Hf2TeSe3 (P-3m1) / r²SCAN+rVV10 / nearest neighbours (Hf–Se): 2.67 Å / nearest neighbours (Hf–Te): 2.87 Å
Gd2SiO5 (C2/c, No. 15) / r2SCAN / nearest neighbours (Si–O): 1.62 Å / nearest neighbours (Gd–O): 2.25 Å
Zn4Te3Se (P-43m, No. 215) / r²SCAN+rVV10 / nearest neighbours (Zn–Se): 2.49 Å / nearest neighbours (Zn–Te): 2.62 Å
Ba2Ni2Rh (R-3m, No. 166) / r²SCAN+rVV10 / nearest neighbours (Ni–Rh): 2.47 Å / nearest neighbours (Ba–Ni): 2.76 Å
C16H6Cu2N16 (P21/c) / r²SCAN+rVV10 / nearest neighbours (C–H): 1.08 Å / nearest neighbours (C–N): 1.17 Å / nearest neighbours (Cu–N): 1.95 Å
Ti3VC2 (Imma, No. 74) / r2SCAN / nearest neighbours (V–C): 2.02 Å / nearest neighbours (Ti–C): 2.09 Å
cubic Ca3N2 / r2SCAN / nearest neighbours (Ca–N): 2.44 Å
Sr3Lu2O6 (I4/mmm, No. 139) / r2SCAN / nearest neighbours (Lu–O): 2.05 Å / nearest neighbours (Sr–O): 2.35 Å
Ba4Mn3ScO12 (R-3m) / r2SCAN / nearest neighbours (Mn–O): 1.83 Å / nearest neighbours (Sc–O): 2.10 Å / nearest neighbours (Ba–O): 2.81 Å
AuGaI2Br2 (P1, No. 1) / r²SCAN+rVV10 / nearest neighbours (Ga–Br): 2.32 Å / nearest neighbours (Au–I): 2.57 Å
RuCl2F (Immm, No. 71) / r²SCAN+rVV10 / nearest neighbours (Ru–F): 1.98 Å / nearest neighbours (Ru–Cl): 2.35 Å
TlNbOI4 (C2, No. 5) / r²SCAN+rVV10 / nearest neighbours (Nb–O): 1.77 Å / nearest neighbours (Nb–I): 2.78 Å / nearest neighbours (Tl–I): 3.49 Å